Computed values

* sinoite (Si2N2O), point defect H_O, 1/12 substitution: MS1 M_tot per cell 1 μ_B, maximum spin magnetic moment on a single atom 0.195 μ_B
* tetragonal intermetallic Ni2AuIn(100) surface (I-4m2, #119), t_film = 5.7 Å: HSE06 theoretical band gap E_g 0.00 eV
* PdCu2 (I4/mmm): HSE06 theoretical band gap E_g 0.00 eV
* tetragonal intermetallic ZrAuAl2 (P4/mmm, #123), point defect Li_Au, 1/8 substitution: PET-OMAD-S (machine-learned potential) ΔE_sub 1.00 eV
* TiIr5 (Cmmm), neutral Ti vacancy, 36-atom cell: PBEsol density of states within about 0.4 eV of the Fermi energy 0.874 states/eV per atom
* CaLa2Zn (Immm), (001) surface, 12.3 Å film: mBEEF (remark: doubtful: it includes the strain energy of another functional's geometry) specific surface energy 0.92 J/m²
* InGaAl2P4 (I-42m), neutral Ga-on-Al antisite, 40-atom cell, from the pure elements: AM05 (remark: doubtful: it includes the strain energy of another functional's geometry) ΔE_f 0.27 eV
* Ba4Nb2O9 (P63/m), Cs substituting for Ba (site 3 of 3), 1 in 8: LDA (remark: doubtful: it includes the strain energy of another functional's geometry) ΔE_sub 4.39 eV